La5Co12Al54 (P6/mmm); DFT-r2SCAN; net spin moment: 0.00 μ_B/atom
PdTl2 (I4/mcm); DFT-PBEsol; modulus of rigidity: 22 GPa; Young's modulus of elasticity: 60 GPa